Simulation summary

Ti2N2O (Cmc21, No. 36) was studied in LDA, where its conduction-band effective mass equals 0.90 m_0. A 2D sheet of ordered SnS0.75Se1.25 (Pm, No. 6) (2L) was studied in rev-vdW-DF2 (remark: doubtful), where its conduction-band effective mass equals 0.33 m_0. Within PBE, Sn2PbCdZnSe5 (Cm) (remark: doubtful: the gap is so narrow that the bands may be inverted) is found to have a conduction-band effective mass of 0.17 m_0. Within GLLB-SC, a 2D sheet of SnZnS2 (R3m, No. 160) (2L) is found to have a conduction-band effective mass of 0.61 m_0. Within r2SCAN, ordered AlP0.75As0.25 (R3m, No. 160) is found to have a conduction-band effective mass of 0.32 m_0. Within SCAN, LiCuHgI4 (P222, No. 16) (remark: doubtful) is found to have a conduction-band effective mass of 0.28 m_0. Within PBE, zircon-type CaCrO4 is found to have a conduction-band effective mass of 1.40 m_0. Cs4BiNbBr9Cl3 (Cm) was studied in PBE (remark: doubtful), where its conduction-band effective mass equals 3.66 m_0. Li2SiGeO5 (Cc, No. 9) was studied in AM05, where its conduction-band effective mass equals 0.57 m_0. Within GLLB-SC, a 2D sheet of MoSeTe (P-3m1, No. 164) (2L) is found to have a conduction-band effective mass of 0.62 m_0. Mg2HfTiO6 (P4/mmm) was studied in LAK, where its conduction-band effective mass equals 0.33 m_0. ordered Sn0.5Si0.5CO4 (Imm2, No. 44) was studied in r²SCAN+D3(BJ), where its conduction-band effective mass equals 0.43 m_0. Within r2SCAN, Rb2O6IBr (R3m) is found to have a conduction-band effective mass of 0.64 m_0. Within r2SCAN, ordered Sr2AlTa0.5Nb0.5O6 (I4/mmm, No. 139) (remark: doubtful) is found to have a conduction-band effective mass of 0.44 m_0. ordered In0.8Al0.2P0.8As0.2 (Cm, No. 8) was studied in PBEsol, where its conduction-band effective mass equals 0.06 m_0. Within PBEsol, Al6P2As3Sb (Cm) (remark: doubtful) is found to have a conduction-band effective mass of 0.27 m_0.